| formula | system | theory | remark | result |
|---|---|---|---|---|
| NH2/NH-terminated β-Si3N4(0001) with 6.0 NH2 nm⁻² and 6.0 NH nm⁻² | surface N atom (bonded to H and Si, and to Hf of the adsorbate; accepting an H bond from N; 0.1 Å above the adsorbate-free surface's top heavy atom) beside the adsorbed product of the step N-Hf(NMe2)3* + NH3 → N-Hf(NH2)(NMe2)2* + HNMe2 (earlier: Hf(NMe2)4 binds at N-H and loses NMe2 as HNMe2), at a coverage of 0.67/nm² | HSE06 ΔSCF on r2SCAN+rVV10 geometries | its lab check passed, but had no case like this; the product may have lower forms | N 1s binding energy (referenced to the vacuum level of the adsorbate-free surface, calibrated to one measured line) 400.29 eV; XPS chemical shift of N 1s from the substrate component -0.15 eV |
| gaseous bis(dimethylamino)dimethylsilane (SiMe2(NMe2)2) | N atom (bonded to 2 C and Si; one of 2 alike), isolated molecule | PBEsol ΔSCF on r2SCAN+rVV10 geometries | - | N 1s core-electron binding energy (CEBE) relative to vacuum after calibration to a single measured line 403.81 eV; N 1s core-level shift with respect to N bound to 3 H atoms in gaseous NH3 -1.71 eV |
| H/Ru(0001) (1 ML, fcc hollow) | N atom (in NH2; bonded to 2 H, and to 2 Ru of the surface) of reacted NH (turned into NH2 (with H from the slab, on Ru)), at a coverage of 0.99/nm² | r2SCAN ΔSCF on r2SCAN+rVV10 geometries | other products may be lower | N 1s core-level binding energy relative to E_F (calibrated against one experimental peak) 398.10 eV |
| (101) face of alpha-cristobalite SiO2 carrying 4.9 hydroxyls per square nanometre as single silanols | N atom (in C8H19HfN2; bonded to 2 C and Hf) of the adsorbed product of the step O-Hf(NEt2)3* → O-Hf(NEt2)(NEtCHMe)* + HNEt2 (earlier: Hf(NEt2)4 binds at O-H and loses NEt2 as HNEt2), at a coverage of 0.61/nm² | PBEsol ΔSCF on r2SCAN+rVV10 geometries | its lab check passed, but had no case like this; the product may have lower forms | N 1s binding energy (referenced to the vacuum level of the adsorbate-free surface, calibrated to one measured line) 402.57 eV |